When monoclinic NdSe<sub>4</sub>SmTl<sub>2</sub> [P2/m] is calculated with r2SCAN+rVV10, the electrons per atom (filled shells, Tl 6s) is 1.9, the band centre from the valence band top (filled shells, Tl 6s) is -4.86 eV, the electrons per atom (filled shells, Tl 6p) is 0.9, the electrons per atom (filled shells, Nd 5d) is 1.8, the electrons per atom (filled shells, Sm 5d) is 1.8 and the electrons per atom (filled shells, Se 4p) is 4.6.

We ran r2SCAN meta-GGA on triclinic F<sub>14</sub>K<sub>4</sub>Sb<sub>2</sub>Sn [P-1] and found that its electrons per atom (filled shells, K 3p) is 6.0, its band centre from the valence band top (filled shells, K 3p) is -10.72 eV, its electrons per atom (filled shells, Sn 5s) is 0.5, its band centre from the valence band top (filled shells, Sn 5s) is -6.79 eV, its electrons per atom (filled shells, Sn 5p) is 0.7 and its band centre from the valence band top (filled shells, Sn 5p) is -4.51 eV.

When monoclinic Au<sub>2</sub>PdSn<sub>4</sub> [C2/m] is calculated with r2SCAN meta-GGA, the electrons per atom (filled shells, Sn 5p) is 2.5 and the band centre from the Fermi level (filled shells, Sn 5p) is -3.17 eV.

We ran r2SCAN meta-GGA on tetragonal PtRu [P4/nmm] and found that its electrons per atom (filled shells, Ru 4d) is 7.1, its band centre from the Fermi level (filled shells, Ru 4d) is -3.21 eV, its electrons per atom (filled shells, Pt 5d) is 8.9 and its band centre from the Fermi level (filled shells, Pt 5d) is -3.68 eV.

When trigonal Cl<sub>2</sub>Mg<sub>2</sub>S [P-3m1] is calculated with r2SCAN+rVV10, the electrons per atom (filled shells, S 3p) is 5.5, the band centre from the valence band top (filled shells, S 3p) is -1.81 eV, the electrons per atom (filled shells, Cl 3p) is 5.7 and the band centre from the valence band top (filled shells, Cl 3p) is -2.81 eV.

When triclinic C<sub>14</sub>H<sub>32</sub>N<sub>2</sub>O<sub>8</sub>P<sub>2</sub> [P-1] is calculated with r2SCAN+rVV10, the electrons per atom (filled shells, O 2p) is 4.5, the band centre from the valence band top (filled shells, O 2p) is -3.43 eV, the electrons per atom (filled shells, N 2p) is 4.2 and the band centre from the valence band top (filled shells, N 2p) is -5.27 eV.

We ran r2SCAN meta-GGA on PTeO5 [Pnma] and found that its electrons per atom (filled shells, P 3p) is 1.0, its band centre from the Fermi level (filled shells, P 3p) is -7.04 eV, its electrons per atom (filled shells, Te 5s) is 1.2, its band centre from the Fermi level (filled shells, Te 5s) is -9.62 eV, its electrons per atom (filled shells, Te 5p) is 1.4 and its band centre from the Fermi level (filled shells, Te 5p) is -8.10 eV.

When tetragonal BaBiSc [I4/mmm] is calculated with r2SCAN+rVV10, the electrons per atom (filled shells, Ba 5p) is 6.0, the band centre from the Fermi level (filled shells, Ba 5p) is -14.45 eV, the electrons per atom (filled shells, Sc 3d) is 1.8, the band centre from the Fermi level (filled shells, Sc 3d) is -1.34 eV, the electrons per atom (filled shells, Bi 6s) is 1.8 and the band centre from the Fermi level (filled shells, Bi 6s) is -11.12 eV.

When cubic AuRh<sub>2</sub>Sn [Fm-3m] is calculated with r2SCAN meta-GGA, the electrons per atom (filled shells, Rh 4d) is 8.5, the band centre from the Fermi level (filled shells, Rh 4d) is -2.10 eV, the electrons per atom (filled shells, Au 5d) is 9.7, the band centre from the Fermi level (filled shells, Au 5d) is -4.45 eV, the electrons per atom (filled shells, Sn 5s) is 1.3 and the band centre from the Fermi level (filled shells, Sn 5s) is -8.26 eV.

When tetragonal FeO<sub>6</sub>PtSn [P4<sub>2</sub>nm] is calculated with r2SCAN+U, the electrons per atom (filled shells, Fe 3d) is 5.6, the band centre from the Fermi level (filled shells, Fe 3d) is -5.99 eV, the electrons per atom (filled shells, Pt 5d) is 7.3, the band centre from the Fermi level (filled shells, Pt 5d) is -4.37 eV, the electrons per atom (filled shells, Sn 5s) is 0.6 and the band centre from the Fermi level (filled shells, Sn 5s) is -6.98 eV.

We ran r2SCAN+rVV10 on monoclinic Cl<sub>5</sub>Fr [C2/m] and found that its electrons per atom (filled shells, Cl 3p) is 5.2 and its band centre from the valence band top (filled shells, Cl 3p) is -2.01 eV.

We ran r2SCAN meta-GGA on cubic La<sub>6</sub>Mg<sub>23</sub>Sb [Fm-3m] and found that its electrons per atom (filled shells, La 5d) is 2.9, its band centre from the Fermi level (filled shells, La 5d) is -1.31 eV, its electrons per atom (filled shells, La 4f) is 0.1, its band centre from the Fermi level (filled shells, La 4f) is -0.97 eV, its electrons per atom (filled shells, Sb 5s) is 1.5 and its band centre from the Fermi level (filled shells, Sb 5s) is -9.05 eV.

We ran r2SCAN meta-GGA on orthorhombic Ag<sub>8</sub>Se<sub>6</sub>Ti [Pmn2<sub>1</sub>] and found that its electrons per atom (filled shells, Ag 4d) is 9.8, its band centre from the valence band top (filled shells, Ag 4d) is -3.61 eV, its electrons per atom (filled shells, Ti 3d) is 2.7, its band centre from the valence band top (filled shells, Ti 3d) is -2.09 eV, its electrons per atom (filled shells, Se 4p) is 4.8 and its band centre from the valence band top (filled shells, Se 4p) is -2.66 eV.

We ran r2SCAN meta-GGA on La2Ir7 [R-3m] and found that its electrons per atom (filled shells, La 5d) is 2.2, its band centre from the Fermi level (filled shells, La 5d) is -2.92 eV, its electrons per atom (filled shells, La 4f) is 0.2, its band centre from the Fermi level (filled shells, La 4f) is -1.84 eV, its electrons per atom (filled shells, Ir 5d) is 7.9 and its band centre from the Fermi level (filled shells, Ir 5d) is -2.94 eV.

We ran r2SCAN+rVV10 on monoclinic CdPb<sub>5</sub>Te<sub>6</sub> [C2/m] and found that its electrons per atom (filled shells, Pb 6s) is 1.9, its band centre from the valence band top (filled shells, Pb 6s) is -7.62 eV, its electrons per atom (filled shells, Pb 6p) is 1.8, its electrons per atom (filled shells, Cd 4d) is 10, its band centre from the valence band top (filled shells, Cd 4d) is -8.71 eV and its electrons per atom (filled shells, Te 5s) is 1.8.

When rhombohedral LaNb<sub>6</sub>Sn<sub>5</sub> [R-3m] is calculated with r2SCAN meta-GGA, the electrons per atom (filled shells, La 5d) is 2.4, the band centre from the Fermi level (filled shells, La 5d) is -2.11 eV, the electrons per atom (filled shells, La 4f) is 0.1, the band centre from the Fermi level (filled shells, La 4f) is -1.60 eV, the electrons per atom (filled shells, Nb 4d) is 4.3 and the band centre from the Fermi level (filled shells, Nb 4d) is -1.82 eV.